Computed values

Task: estimate the r2SCAN with semicore states result for an In atom (bonded to 5 O at 2.08 to 2.24 Å) in a-InGaZnO₄ (low density, 4.75 g/cc) (quenched structure 6, no defects) (remark: such values missed their lab check, which had only other elements; a learned potential made the glass).
Answer: ¹¹⁵In quadrupole coupling C_Q (eQV_zz/h) 164 MHz